Calculated properties

crystal & space group & case & functional & remark & result \\
\hline
amorphous-phase HfSiO$_{4}$ & - & reaction Hf-O + NH3 → Hf-NH2 + H-O of one molecule with one Hf-O bond, at one 2.11 Å bond picked as typical, with the attacked Hf bonded to 6 O, and the leaving O to 1 Si and 2 Hf at angles of 92° and 135° to the bond, at the transition state & r2SCAN+rVV10 & a learned potential made the glass; other bonds change too; the attacked bond doesn't fully break & net Bader charge of the hafnium atom under attack 2.65 e; Bader charge of the leaving oxygen -1.46 e; Bader effective charge of the N atom originating from the molecule -1.40 e; AIM charge on the hydrogen atom being transferred 0.66 e \\
N + Os system (two neutral atoms in free space) & - & lowest-lying state found, measured from the free-atom dissociation limit & scalar-relativistic CCSD(T) & not checked against measurements & interaction potential at an internuclear distance of 0.6 Å 435.9 eV; interaction potential at an internuclear distance of 0.7 Å 241.0 eV \\
(0001) surface of AlN with three quarters of the outermost aluminum atoms bonded to NH$_{2}$ and the remainder to NH$_{3}$ & - & band of the torsion of NH2 bonded to Al (mixed with the wag of NH2 bonded to Al; the higher in wavenumber of 2 such; one mode per cell), 1.0 nm² surface cell & GGA-PBEsol & not checked against measurements; the slab has an unscreened polarization field; rough, from few k-points & infrared intensity per cell, sum of the two in-plane polarizations 39 km/mol \\
gaseous GeCl4(py)⁻ & - & doublet, in loosely held pieces, anion of: tetrachloro(pyridine)germanium & ωB97X-D3(BJ) & - & Ge Hirshfeld charge 0.25 e; algebraically smallest Hirshfeld charge of an individual chlorine atom -0.33 e; most positive Cl net atomic charge by Hirshfeld partitioning -0.24 e; Hirshfeld atomic spin population of germanium 0.40; lowest spin population on an individual chlorine atom from Hirshfeld analysis 0.07; maximum Hirshfeld spin population on a single Cl atom 0.23 \\
NH$_{3}$* + O* → NH$_{2}$* + OH* on Mo(110) predosed to 10.7 O per nm² & - & supercell area of 1.12 nm² & RPBE//rev-vdW-DF2 & the layer has a lower arrangement that the search missed; the layer rearranges into a higher form than its reference, and a lower one may exist & E$_{act}$ vs. separately adsorbed reactants 1.48 eV; E$_{a}$ of the reverse step, with the products adsorbed apart as the reference 0.98 eV; TS energy shift, covered minus clean surface, gas-referenced 0.78 eV \\
CH$_{3}$OH* → CH$_{3}$O* + H* step on the Si-terminated IrSi(011) slab (axes b < a < c) & - & - & optB88-vdW//rev-vdW-DF2 & not checked against measurements & ΔE$_{rxn}$ (species adsorbed separately) -0.79 eV \\
hydroxylated MgO(111) with 13.1 μ-OH per nm² & - & reaction O-H* + MoO2Cl2 → O-MoO2Cl* + HCl (first ligand exchange), 0.91 nm² supercell & ωB97M-V//r2SCAN+rVV10 & not checked against measurements & precursor-state adsorption energy before reaction (negative = bound) -1.20 eV; ΔE$_{rxn}$ from the separated reactants to the separated products -1.19 eV; energy change from the separated reactants to the separated products, at the energetically preferred site found -1.44 eV; E$_{rxn}$ with the gaseous product still adsorbed, relative to the separated reactants -1.57 eV; energy of desorption of the gaseous product 0.38 eV \\
B3-type GaN with Sc at 16.7% cation-site occupancy & - & zero stress, one Ga$_{40}$Sc$_{8}$N$_{48}$ special quasirandom structure (SQS) & r²SCAN & - & lattice parameter a 4.562 Å \\
baddeleyite-type HfO$_{2}$ & - & point defect $\mathrm{Au_{i}}$, μ$_{tot}$(q = +2) = 1 μB, μ$_{tot}$(q = +1) = 0 μB & HSE & one charge is never the lowest (negative U); such values missed their lab check & E(q = +2, R$_{eq}$ of q = +1) − E(q = +2, R$_{eq}$ of q = +2) 1.75 eV; E(q = +1, R$_{eq}$ of q = +2) − E(q = +1, R$_{eq}$ of q = +1) 1.75 eV \\
the reaction Al(N(CH3)2)3Cl* → Al(N(CH3)2)3* + Cl* on Al-terminated Al3Ta(110) & - & - & r2SCAN+rVV10//rev-vdW-DF2 & this method puts whole depositions too far uphill & ΔE$_{rxn}$ (species adsorbed separately) -0.29 eV \\
H-terminated GaN(0001) apart from the reaction site & - & reaction AlCl3(g) + NH2* → NH(AlCl2)* + HCl(g) (exchange with a surface group; the two bonds swap partners) at a surface Ga atom, H coverage of 3/4 monolayer, adjacent Ga-H group, surface supercell of 1.05 nm² & r2SCAN+rVV10 & not checked against measurements; no saddle was found; the surface rearranged as it relaxed & surface reaction barrier from the adsorbed reactant, E$_{act}$ 2.26 eV; overall reaction barrier, maximum energy rise from any state to a subsequent state, including product desorption 2.26 eV \\
Ca2Pd2Ge & Fdd2 & r2SCAN structure, axes c < a < b & HSE & - & Sharvin conductance per unit area through the (111) plane 0.0627 ×10¹⁵ S/m² \\
beta-Ga2O3 & C2/m & As on Ga's site, octahedral Ga site, neutral & r²SCAN & - & interatomic separation r(As-O) for the 2 O atoms closest to As 1.92 Å; stretching force constant between arsenic and each of its 2 nearest oxygen atoms 5.9 eV/Å²; As–O distance (3rd nearest O atom) 1.99 Å; k$_{stretch}$(As–O) for the 3rd nearest O 2.4 eV/Å²; d(As–O) for the 4th nearest O atom 2.24 Å; As–O stretching force constant for the 4th nearest O atom -0.2 eV/Å² \\
Σ13 (320)[001] symmetric tilt grain boundary in rock-salt HfN & - & - & r²SCAN & not checked against measurements & GBE 1.913 J m⁻²; excess volume divided by interface area, δV 0.48 Å \\
CH$_{3}$F adsorbed on the Ru (0001) facet & - & - & optB88-vdW//rev-vdW-DF2 & the same calculation in rev-vdW-DF2 missed its lab check on binding energies & Gibbs adsorption energy within the harmonic approximation at 200 °C and 10 Pa 0.69 eV; Gibbs adsorption energy within the harmonic approximation at 300 °C and 10 Pa 0.89 eV; Gibbs adsorption energy within the harmonic approximation at 400 °C and 10 Pa 1.09 eV \\
the reaction CH3NH* → CH2NH* + H* on Si-terminated MnP-type RhSi(011) (axes b < a < c) & - & - & harmonic transition-state theory on optB88-vdW//rev-vdW-DF2 & the same calculation in rev-vdW-DF2 missed its lab check on barriers & log₁₀ of the forward rate constant k$_{f}$ (s⁻¹) at 200 °C 3.4; log₁₀ of the forward rate constant k$_{f}$ (s⁻¹) at 300 °C 4.9; log₁₀ of the forward rate constant k$_{f}$ (s⁻¹) at 400 °C 5.9; 300 °C reverse rate constant per site at unit coverages, log10(k/s⁻¹) 11.6 \\